Simulation summary

- the aqueous equilibrium [Rh(H2O)6]³⁺ + C2H4NO2⁻ ⇌ [Rh(C2H4NO2)(H2O)4]²⁺ + 2 H2O, ligand, in any protonation state: glycinate: ωB97M-V/SMD//B3LYP-D4 with 12 explicit outer waters (remark: this method missed its lab check; the method's mean absolute error on like measurements is 2.5 log units; a structure keeps a stray imaginary mode) log stability constant (log₁₀ K) at 25 °C 18.1, standard Gibbs energy of reaction (ΔrG°) at 25 °C -103.4 kJ/mol
- complex formation equilibrium C3H4N2 + [Pb(C3H4N2)(H2O)5]²⁺ ⇌ [Pb(C3H4N2)2(H2O)4]²⁺ + H2O in aqueous medium, ligand, in any protonation state: pyrazole: ωB97M-V/SMD//B3LYP-D4 with 12 explicit outer waters (remark: this method missed its lab check; the method's mean absolute error on like measurements is 2.5 log units) log stability constant (log₁₀ K) at 25 °C 0.8, standard Gibbs energy of reaction (ΔrG°) at 25 °C -4.6 kJ/mol
- ligand substitution reaction [Cr(C3H4N2)(H2O)5]³⁺ + C3H4N2 → [Cr(C3H4N2)2(H2O)4]³⁺ + H2O in water, ligand, in any protonation state: imidazole: PBE0-D3(BJ)/SMD//B3LYP-D4 with no outer waters (remark: the same calculation in ωB97M-V/SMD missed its lab check; the method's mean absolute error on like measurements is 10.0 log units) log stability constant (log₁₀ K) at 25 °C 7.5
- C3H2O4²⁻ binding step [Al(C3H2O4)2(H2O)2]⁻ + C3H2O4²⁻ ⇌ [Al(C3H2O4)3]³⁻ + 2 H2O in water, ligand, in any protonation state: malonate: ωB97M-V/SMD//B3LYP-D4 with no outer waters (remark: this method missed its lab check; the method's mean absolute error on like measurements is 9.3 log units) log stability constant (log₁₀ K) at 25 °C 12.7, standard Gibbs energy of reaction (ΔrG°) at 25 °C -72.4 kJ/mol